Calculated properties

| Formula | Space group | Method | Formation enthalpy [eV per atom] |
|---|---|---|---|
| scandium zirconium nitride (ScZr$_{3}$N$_{5}$) | P6$_{3}$/mmc | DFT (r2SCAN) | -1.64 |
| barium chromium manganese phosphide (Ba$_{2}$CrMn$_{3}$P$_{4}$) | P4$_{2}$/mcm | DFT (r2SCAN) | -0.99 |
| HgGa2S2 | P-3m1 | r2SCAN+rVV10 | -0.42 |
| BN$_{5}$Sn$_{3}$ | P2$_{1}$/m | DFT (r2SCAN) | -0.04 |
| BCoO$_{5}$Ru | P4/nmm | r2SCAN+U | -1.50 |
| AsNbO$_{3}$ | P2$_{1}$/m | r2SCAN+rVV10 | -2.17 |
| cesium iron oxide (Cs$_{13}$Fe$_{17}$O$_{32}$) | I$\bar{4}$ | r2SCAN+U | -1.61 |
| yttrium oxide (Y$_{4}$O$_{5}$) | Pbca | r2SCAN+rVV10 | -3.57 |
| Mg2Sc2Te5 | R3m | r2SCAN+rVV10 | -1.23 |
| bismuth scandium aluminum telluride (BiSc$_{2}$AlTe$_{5}$) | P6$_{3}$/mmc | r2SCAN+rVV10 | -0.67 |
| vanadium gold phosphide (V$_{2}$Au$_{3}$P$_{3}$) | C2/m | r2SCAN+rVV10 | -0.42 |
| Ir$_{2}$MgO$_{12}$Si$_{4}$ | P$\bar{1}$ | r2SCAN+rVV10 | -2.35 |
| scandium zirconium tantalum nitride (Sc$_{2}$ZrTaN$_{5}$) | Cm | DFT (r2SCAN) | -1.75 |
| Ca2Cu5N3 | Pmm2 | DFT (r2SCAN) | -0.35 |
| strontium manganese titanium nitride (SrMnTiN$_{3}$) | C2/m | DFT (r2SCAN) | -1.26 |
| Pt3Se2 | P-1 | r2SCAN+rVV10 | -0.32 |
| indium tin oxide (In$_{2}$SnO$_{2}$) | P3m1 | r2SCAN+rVV10 | -1.18 |
| BiCoGeO$_{5}$ | Pbam | r2SCAN+U+rVV10 | -1.54 |
| Li4Ga3AlGe4 | I-42m | DFT (r2SCAN) | -0.34 |
| SbB2CO6 | P1 | r2SCAN+rVV10 | -1.90 |
| AlF$_{2}$IO$_{3}$ | P6$_{3}$ | DFT (r2SCAN) | -1.95 |
| BaBiSbSe$_{2}$ | P4/nmm | DFT (r2SCAN) | -0.94 |
| copper mercury sulfide (CuHgS$_{4}$) | P$\bar{4}$ | r2SCAN+rVV10 | -0.06 |
| S$_{5}$Se$_{5}$W$_{3}$ | P1 | r2SCAN+rVV10 | -0.57 |